DFT results

the aqueous cleavage of the Si-O bond of Si(OSiH3)F2-OSiH3 (a cluster model of SiO2) by H3PO4, 3 further explicit waters, etchant at 1 mol/L, associative path by ωB97M-V/SMD//B3LYP-D4 (remark: this method missed its lab check; the change with temperature is unreliable) => Gibbs energy barrier at 80 °C (largest rise from the reactants or any minimum reached first) 71.8 kJ/mol, log10 of the Eyring rate per bond in s⁻¹ (80 °C, 1 mol/L of etchant) 2.2, Gibbs energy barrier at 160 °C (largest rise from the reactants or any minimum reached first) 89.2 kJ/mol, log10 of the Eyring rate per bond in s⁻¹ (160 °C, 1 mol/L of etchant) 2.2
the aqueous cleavage of the Ga-P bond of Ga(OH)2(H2O)-PH2 (a cluster model of GaP) by OH⁻, 6 further explicit waters, etchant at 1 mol/L, hydrolysis by ωB97M-V/SMD//B3LYP-D4 (remark: this method missed its lab check; the change with temperature is unreliable; the metal has fewer neighbors than in many solids, so may react far more easily than its film; the metal may hold too few waters; ωB97M-V's barriers on metals are below measured ones) => Gibbs energy barrier at 80 °C (largest rise from the reactants or any minimum reached first) 82.7 kJ/mol, log10 of the Eyring rate per bond in s⁻¹ (80 °C, 1 mol/L of etchant) 0.6
the aqueous cleavage of the Si-F bond of Si(OH)3-F by water (helped by F⁻), 3 further explicit waters, etchant at 1 mol/L, associative path by ωB97M-V/SMD//B3LYP-D4 (remark: this method missed its lab check; the change with temperature is unreliable) => Gibbs energy barrier at 80 °C (largest rise from the reactants or any minimum reached first) 66.8 kJ/mol, log10 of the Eyring rate per bond in s⁻¹ (80 °C, 1 mol/L of etchant) 3.0
the aqueous cleavage of the Si-Si bond of Si(OH)-Si across the dimer of a nine-atom cage cut from Si(100) and capped with H (a cluster model of silicon) by water, 3 further explicit waters, in pure water, direct path with no adduct by ωB97M-V/SMD//B3LYP-D4 (remark: this method missed its lab check; the change with temperature is unreliable; a lower path may exist) => Gibbs energy barrier at 80 °C (largest rise from the reactants or any minimum reached first) 87.4 kJ/mol, log10 of the Eyring rate per bond in s⁻¹ (80 °C, in pure water) -0.1, Gibbs energy barrier at 160 °C (largest rise from the reactants or any minimum reached first) 101.4 kJ/mol, log10 of the Eyring rate per bond in s⁻¹ (160 °C, in pure water) 0.7